With r2SCAN+rVV10, we obtain for hexagonal FrAs4O6Br in P6/mmm a m_h* (ab plane) of 0.80 m_e.

With r2SCAN+rVV10, we obtain for monoclinic C6H14Cl2Na2O9S2 in C2/c a m* of holes at 3° from the c-axis of 20 m_e.

Calculations on orthorhombic Cr2BiRbO8 in Pnna with r2SCAN yield a hole eff. mass (b direction) of 2.3 m_e, an a-axis hole mass m_h,a of 3.7 m_e and a hole effective mass along c of 8.0 m_e.

Calculations on beta-chromic phosphate with r2SCAN+U yield a hole eff. mass (b direction) of 4.1 m_e, an a-axis hole mass m_h,a of 7.2 m_e and a hole effective mass along c of 24 m_e.

Calculations on tetragonal GaBiSr2O6 in I4/m with r2SCAN yield a m_h* (ab plane) of 3.5 m_e and a hole effective mass along c of 1.3 m_e.

Calculations on orthorhombic Ti4ZrSr5O15 in Cmmm with r2SCAN yield a hole effective mass along c of 1.6 m_e, an a-axis hole mass m_h,a of 2.6 m_e and a hole eff. mass (b direction) of 3.5 m_e.

Calculations on triclinic Ni9ZnO10 in P-1 with r2SCAN+U yield a hole eff. mass (b direction) of 0.90 m_e.

With r2SCAN+rVV10, we obtain for monoclinic AuAsSe in P21/c a hole effective mass along a direction 5° from [10−1] of 0.63 m_e, a hole eff. mass (b direction) of 0.82 m_e and a hole effective mass along a direction 17° from [101] of 1.2 m_e.